the reaction Al(N(CH3)2)2(iPr-amd)* → Al(N(CH3)2)(iPr-amd)* + N(CH3)2* on Al/Cu-terminated θ-CuAl2(101), iPr-amd: N,N'-diisopropylacetamidinate / optB88-vdW//rev-vdW-DF2 (remark: the same calculation in rev-vdW-DF2 missed its lab check) / intrinsic activation energy of the surface step, from the adsorbed reactant: 0.22 eV / Ea,app (from the gas-phase reactant): -1.91 eV
ligand loss on Ir(100) (Ir(acac)3* → Ir(acac)2* + acac*), acac: acetylacetonate / rev-vdW-DF2 (remark: this method missed its lab check; DFT didn't follow the whole path) / intrinsic activation energy of the surface step, from the adsorbed reactant: 1.66 eV / Ea,app (from the gas-phase reactant): -1.46 eV
the reaction CH3CH2I* → CH2CH2I* + H* on Mo(110) precovered with 4.5 N(CH3)2 per nm², 1.12 nm² cell / r2SCAN+rVV10//rev-vdW-DF2 (remark: the same calculation in rev-vdW-DF2 missed its lab check on clean surfaces' barriers; the program warned about an electronic state; the layer rearranges into a higher form than its reference, and a lower one may exist; a lower path, on which other bonds change too, may exist; a reactant or product has no intact minimum) / intrinsic activation energy of the surface step, from the adsorbed reactant: 1.08 eV
H elimination from adsorbed CH3CHCH2 to adsorbed CH2CHCH2 on Si-terminated PtSi(011) (lattice axes b < a < c) carrying 12.7 Pt/nm², surface cell area 1.58 nm² / RPBE//rev-vdW-DF2 (remark: the surface itself rearranges; the layer rearranges into a lower form than its reference; the layer has a lower arrangement that the search missed; counts from the reactant's rearranged layer; the layer is metastable) / intrinsic activation energy of the surface step, from the adsorbed reactant: 0.79 eV
the reaction CH2CHCHCH* → CH2CHCCH* + H* on Rh(100) / RPBE//rev-vdW-DF2 / intrinsic activation energy of the surface step, from the adsorbed reactant: 0.38 eV
reaction Al(C2H5)3* → Al(C2H5)2* + C2H5* on Al/Ni-terminated NiAl(110) precovered with 3.0 Me-amd per nm², 1.64 nm² cell, Me-amd: N,N'-dimethylacetamidinate / RPBE//rev-vdW-DF2 (remark: the barrier may be too high, as the path starts above the reactants' lowest state; the reactant is unbound in this method, so this means little) / intrinsic activation energy of the surface step, from the adsorbed reactant: 4.67 eV
CH3CH2OH* dissociation to CH2CH2OH* + H* on CH2CHCH2/Ru(0001) with 2.9 CH2CHCH2 species/nm², surface cell area 1.02 nm² / optB88-vdW//rev-vdW-DF2 (remark: the same calculation in rev-vdW-DF2 missed its lab check on clean surfaces' barriers) / intrinsic activation energy of the surface step, from the adsorbed reactant: 0.95 eV / activation energy of the reverse reaction from the separately adsorbed products: 0.97 eV
SiHCl3* → SiHCl2* + Cl* on F-precovered, Si-terminated tetragonal MoSi2(112) (14.5 F/nm²), surface cell area 1.24 nm² / r2SCAN+rVV10//rev-vdW-DF2 (remark: the same calculation in rev-vdW-DF2 missed its lab check on clean surfaces' barriers; the surface itself rearranges; the layer has a lower arrangement that the search missed; the layer rearranges into a higher form than its reference, and a lower one may exist; may include a further rebuilding of the surface) / intrinsic activation energy of the surface step, from the adsorbed reactant: 3.40 eV
reaction Ti(CH3)2Cp2* → Ti(cyclo[CCHCHCHCH])(CH3)2(Cp)* + H* on N/Ti-terminated TiN(100) / RPBE//rev-vdW-DF2 (remark: the reactant is unbound in this method, so this means little; the top lies below the separated reactants or products) / intrinsic activation energy of the surface step, from the adsorbed reactant: 1.57 eV
RhCl(CO)2* → RhCl(CO)* + CO* over RhAl(110) terminated by Al and Rh, CH3CH(CH2)CH3 precoverage 3.0 nm⁻², surface cell area 1.01 nm² / rev-vdW-DF2 (remark: this method missed its lab check on clean surfaces' barriers) / intrinsic activation energy of the surface step, from the adsorbed reactant: 0.35 eV / Ea,app (from the gas-phase reactant): -2.81 eV / coverage-induced shift of the transition-state energy from its clean-surface value, both relative to the gas phase: 0.34 eV
reaction Al(Me-amd)Cl* → Al(Me-amd)* + Cl* on Al-terminated Ni2Al3(10-11), Me-amd: N,N'-dimethylacetamidinate / optB88-vdW//rev-vdW-DF2 (remark: the same calculation in rev-vdW-DF2 missed its lab check) / intrinsic activation energy of the surface step, from the adsorbed reactant: 0.81 eV
reaction Ru(tmm)(CO)3* → Ru(tmm)(CO)2* + CO* on Al-terminated RuAl(100) precovered with 5.0 C2H5 per nm², 1.61 nm² cell, tmm: trimethylenemethane / optB88-vdW//rev-vdW-DF2 (remark: the same calculation in rev-vdW-DF2 missed its lab check on clean surfaces' barriers; DFT didn't follow the whole path) / intrinsic activation energy of the surface step, from the adsorbed reactant: 2.08 eV / Ea,app (from the gas-phase reactant): 1.56 eV
transfer of CH2CCH2 from adsorbed Pt(CH2CCH2) to the Pt(111) surface, leaving a Pt adatom / rev-vdW-DF2 (remark: this method missed its lab check; the saddle has no imaginary mode on a rigid slab) / intrinsic activation energy of the surface step, from the adsorbed reactant: 0.65 eV
the reaction Sc(Me-amd)Cp2* → ScCp2* + Me-amd* on Sc/Si-terminated ScSi(010) (axes c < a < b), Me-amd: N,N'-dimethylacetamidinate / RPBE//rev-vdW-DF2 (remark: an adsorbate's ring lies on the surface, and has nearly left its metal) / intrinsic activation energy of the surface step, from the adsorbed reactant: 0.54 eV
dissociation of adsorbed SiClN(CH3)2 into adsorbed N(CH3)2 and SiCl on Ni/Si-terminated NiSi(010) (lattice parameters b < a < c) / optB88-vdW//rev-vdW-DF2 (remark: the same calculation in rev-vdW-DF2 missed its lab check) / intrinsic activation energy of the surface step, from the adsorbed reactant: 0.31 eV
the reaction Co(tmeda)(C2H4)* → Co(tmeda)* + C2H4* on Co(0001), tmeda: tetramethylethylenediamine / RPBE//rev-vdW-DF2 / intrinsic activation energy of the surface step, from the adsorbed reactant: 0.05 eV
reaction Ti(N(CH3)2)Cl2* → TiCl2* + N(CH3)2* on Si-terminated C49-TiSi2(021) (axes a < c < b) / optB88-vdW//rev-vdW-DF2 (remark: the same calculation in rev-vdW-DF2 missed its lab check) / intrinsic activation energy of the surface step, from the adsorbed reactant: 0.23 eV
reaction Hf(CH3)2Cp2* → Hf(cyclo[CCHCHCHCH])(CH3)2(Cp)* + H* on Si-terminated HfSi(210) (axes b < c < a) / rev-vdW-DF2 (remark: this method missed its lab check) / intrinsic activation energy of the surface step, from the adsorbed reactant: 0.98 eV / Ea,app (from the gas-phase reactant): -0.29 eV
CH3NH* → CH2NH* + H* step on the (001) face of Al/Cu-terminated η2-CuAl, indexed with b < c < a / optB88-vdW//rev-vdW-DF2 (remark: the same calculation in rev-vdW-DF2 missed its lab check; the saddle is mainly another motion than the bond's breaking) / intrinsic activation energy of the surface step, from the adsorbed reactant: 1.18 eV
elementary step Mo(C6H6)2(NH3)* → Mo(C6H6)(NH3)* + C6H6* on the Mo/N termination of β-Mo2N(001) / rev-vdW-DF2 (remark: this method missed its lab check; an adsorbate's ring lies on the surface, and has nearly left its metal) / intrinsic activation energy of the surface step, from the adsorbed reactant: 0.69 eV
Al(CH3CH(CH2)CH3)3* → Al(CH3CH(CH2)CH3)2* + CH3CH(CH2)CH3* on the mixed Al/Sc-terminated (111) surface of Al3Sc with 6.9 Br/nm² preadsorbed, surface cell area 2.03 nm² / rev-vdW-DF2 (remark: this method missed its lab check on clean surfaces' barriers) / intrinsic activation energy of the surface step, from the adsorbed reactant: 1.10 eV / Ea,app (from the gas-phase reactant): 0.32 eV
CH3C(O)CC(CH3)O* → CH3CCC(CH3)O* + O* on Co/Si-terminated CoSi2(110) / RPBE//rev-vdW-DF2 (remark: the surface itself rearranges) / intrinsic activation energy of the surface step, from the adsorbed reactant: 0.47 eV
the reaction CH3* → CH2* + H* on Al/Ir-terminated IrAl(110) precovered with 7.8 CH3 per nm², 1.02 nm² cell / rev-vdW-DF2 (remark: this method missed its lab check on clean surfaces' barriers) / intrinsic activation energy of the surface step, from the adsorbed reactant: 0.67 eV / activation energy of the reverse reaction from the separately adsorbed products: 0.94 eV / coverage-induced shift of the transition-state energy from its clean-surface value, both relative to the gas phase: 1.27 eV